Computed values

When a (11-20)-oriented rhombohedral Pb2SSe surface (#166) (film 4.3 angstroms in thickness) is calculated with DFT (PBE), the mean distance to the nearest neighbour is 2.763 Å, the distance between the film's outermost nuclei is 1.959 Å and the shortest distance between two atoms is 2.730 Å.